When GeO8Ti3 in No. 156 is calculated with DFT-HSE06 (remark: doubtful: it includes the strain energy of another functional's geometry), the energy of mixing from TiO2 and GeO2 in the P63/mmc structure is -25.63 meV/atom.